At the DFT-HSE06 level, Li at the Al position (LiAl) in aluminium nitride (charge 0, spin 1, about Cs symmetry, nucleus: Al with 4 N at 1.87 to 1.91 Å, 1.89 Å from the atom with the most spin, mean of 2 alike) (remark: the isotropic part lacks core polarization) shows an isotropic component of the aluminum-27 hyperfine interaction of -13.1 MHz and a b(²⁷Al) = (A_∥ − A_iso)/2 of 0.53 MHz.
At the DFT-HSE06 level, Au on Al's site in α-Al2O3 in R-3c (charge 0, spin 1, about C3 symmetry, nucleus: Al with 6 O at 1.86 to 2.00 Å, 2.74 Å from the atom with the most spin) (remark: the isotropic part lacks core polarization) shows an isotropic component of the aluminum-27 hyperfine interaction of -4.37 MHz and a b(²⁷Al) = (A_∥ − A_iso)/2 of 0.49 MHz.